Calculations on Se replacing Te (Se_Te) (site 1 of 2) in ordered Mg0.5Cd0.5Te (No. 26) (12.5% Se-doped) with DFT-HSE06 yield a theoretical widest gap near the Fermi level of 2.158 eV and a theoretical gap between filled and empty levels of 2.158 eV.